Computed values

Task: estimate the r²SCAN+rVV10 result for BaYMnSe4 (P-1).
Answer: mean Bader effective charge QB of Ba 1.46 e, mean Bader effective charge QB of Y 1.96 e, mean Bader effective charge QB of Mn 1.02 e and mean Bader effective charge QB of Se -1.11 e

Task: estimate the r2SCAN result for AgBaF4 (No. 15).
Answer: average spin moment ms per Ag site including the moments it induces 1 μB

Q: What does r2SCAN give for Zn6RhMg12 (No. 148)?
A: The Rh 4d contribution to N(EF) in states per eV per Rh atom is 0.45 and the Zn 3d contribution to N(EF) in states per eV per Zn atom is 0.005.

Q: What does r2SCAN give for Cu2Bi2O2TeS (No. 99)?
A: The average QTAIM atomic volume of Bi is 19.2 Å^3, the average QTAIM atomic volume of Cu is 13.2 Å^3, the average QTAIM atomic volume of O is 12.5 Å^3, the average QTAIM atomic volume of Te is 30.9 Å^3 and the average QTAIM atomic volume of S is 21.9 Å^3.

Task: estimate the r2SCAN result for IrGaLaO6 (No. 163).
Answer: effective mass of conduction electrons within the a–b plane 1.9 m_0 and electron m* (∥ c) 7.0 m_0

Q: What does r2SCAN give for La3Cu2In7 (Cmmm)?
A: The minimum copper–indium bond distance d_min is 2.56 Å and the minimum lanthanum–indium bond distance d_min is 3.26 Å.

Q: What does r2SCAN give for LaPdPt4 (P-6m2)?
A: The bare intraband plasma frequency ħω_p is 4.55 eV, the lowest principal unscreened plasma frequency is 4.09 eV, the negative of the ratio of the real to the imaginary part of the permittivity at 633 nm is 0.29, the αs (opaque sample) is 36 %, the luminous transmittance of a 10 nm thick film is 20 % and the bandwidth of hyperbolic dispersion is 0.00 eV.

Q: What does r²SCAN+rVV10 give for Au2K6I3Cl (No. 12)?
A: The number of electrons in occupied 3p states per K atom is 6.0, the K 3p-band center vs. VBM (occupied states) is -12.53 eV, the number of electrons in occupied 5d states per Au atom is 9.9, the Au 5d-band center vs. VBM (occupied states) is -1.10 eV, the number of electrons in occupied 5p states per I atom is 5.7 and the I 5p-band center vs. VBM (occupied states) is -0.91 eV.